According to GGA-PBEsol, the (001) surface plane of CsCNO [Pnma] (11.2 Å slab) has a conduction band minimum below the vacuum level of 1.25 eV.